First-principles data

interstitial O atom in the vicinity of the a-La2O3/a-SiO2 interface, distance to interface 1 = 3.3 Å, in a-La2O3, local coordination 3 La + 1 O at q = 0, 4 La at q = -2 by HISS (remark: one site in one model; a metastable level in HSE06; the defect moves or rebonds away from this site; not converged with the cell's size; the same calculation in HSE06 missed its lab check) → thermodynamic transition level ε(-1/-2) relative to the valence band maximum of amorphous La2O3 1.73 eV